r²SCAN predicts that Nb2Ni14Ta2TeTi (I-4m2, No. 119) has a volume of 13 Å³/atom.
HSE06 gives Cr2O6Te (P42/mnm, No. 136) a highest magnetic moment on any atom of 2.42 μB, a magnetic polarization J of 0.00 T and an energetic preference for ferromagnetism over the lowest-lying alternative ordering of -24 meV per magnetic atom. Experimentally, Cr2O6Te (P42/mnm) has an ordered moment of 2.5 μB (tetragonal, for Cr, neutron diffraction).
r²SCAN gives AlLa4N3 (P4/nmm, No. 129) a volume of 21 Å³/atom.
r²SCAN gives MnPd4In (P2/m) a highest magnetic moment on any atom of 4.17 μB, a magnetic polarization J of 0.00 T, an abs((N_↑ − N_↓)/(N_↑ + N_↓)) at E_F of 0.00 % and an energetic preference for ferromagnetism over the lowest-lying alternative ordering of -36 meV per magnetic atom.